DFT results

Calculations on Li2Na3Ag3Se4 in Cm, No. 8 with MACE-MPA-0 (machine-learned potential) yield a heat of formation of -0.69 eV/atom. With LAK, we obtain for CdCu3S4 in P3m1, No. 156 (remark: doubtful: it includes the strain energy of another functional's geometry) a heat of formation of -0.41 eV/atom. Calculations on PbGe2Te3 in Immm, No. 71 with PBEsol yield a heat of formation of -0.15 eV/atom. With PET-MAD-S 1.6 (machine-learned potential), we obtain for SnI2 in Pnma (remark: doubtful: it includes the strain energy of another functional's geometry) a heat of formation of -0.65 eV/atom. In the lab, SnI2 (C2/m) shows a formation enthalpy of -143.5 kJ/mol (298 K). Calculations on Al5PAs4 in I-4m2 with MACE-MPA-0 (machine-learned potential) yield a heat of formation of -0.51 eV/atom. Calculations on Sn3C9Si4 in P3m1, No. 156 with PBEsol yield a heat of formation of 1.00 eV/atom. Calculations on Ni2CuSn in F-43m, No. 216 with r²SCAN+rVV10 (remark: doubtful: it includes the strain energy of another functional's geometry) yield a heat of formation of -0.04 eV/atom. Calculations on AgBSi in P63/mmc, No. 194 with PBEsol yield a heat of formation of 0.39 eV/atom. With rVV10, we obtain for GaAsP2Se6 in R3, No. 146 a heat of formation of -0.09 eV/atom. With MACE-MPA-0 (machine-learned potential), we obtain for ScAlAs2 in I41/amd, No. 141 a heat of formation of -0.70 eV/atom. With r²SCAN, we obtain for Cu2InAlO4 in P-3m1, No. 164 a heat of formation of -1.70 eV/atom. Calculations on RhCuAl4 in P4/mmm, No. 123 with vdW-DF-cx (remark: doubtful: it includes the strain energy of another functional's geometry) yield a heat of formation of -0.28 eV/atom.